Calculated properties

PBEsol gives cubic Mg$_{6}$HfO$_{8}$ [#225] (remark: doubtful) a hole effective mass m$_{h}$* harmonically averaged over directions of 1.916 m₀.
optB88-vdW gives orthorhombic BaO$_{3}$ [#41] a hole effective mass m$_{h}$* harmonically averaged over directions of 2.353 m₀.
mBEEF predicts that monoclinic SrGeNb$_{2}$O$_{8}$ [#12] has a hole effective mass m$_{h}$* harmonically averaged over directions of 1.577 m₀.
HLE16 predicts that tetragonal Li$_{2}$TlPO$_{4}$ [#121] (remark: doubtful) has a hole effective mass m$_{h}$* harmonically averaged over directions of 1.082 m₀.
mBJ predicts that CuAl2AsSe2 [I-4m2] has a hole effective mass m$_{h}$* harmonically averaged over directions of 0.631 m₀.
HISS predicts that tetragonal NaLiSrSiO$_{4}$ [#82] has a hole effective mass m$_{h}$* harmonically averaged over directions of 5.872 m₀, a G$_{Hill}$ of 49.89 GPa, a Hill Young's modulus E$_{H}$ of 127.1 GPa, a highest zone-center phonon frequency of the computed cell of 907.0 cm-1, an alloy formation enthalpy from the I$\bar{4}$2m parent compounds Li$_{2}$SrSiO$_{4}$ and Na$_{2}$SrSiO$_{4}$ of -13.44 meV atom⁻¹ and a Poisson's ratio (Voigt–Reuss–Hill average) of 0.274.
revTPSS gives hexagonal In$_{2}$CN$_{2}$O$_{2}$ [#194] (remark: doubtful) a hole effective mass m$_{h}$* harmonically averaged over directions of 1.371 m₀.
r2SCAN gives cubic aluminum orthoarsenate (AlAsO$_{4}$) [#227] a hole effective mass m$_{h}$* harmonically averaged over directions of 1.630 m₀ and a highest zone-center phonon frequency of the computed cell of 1026 cm-1.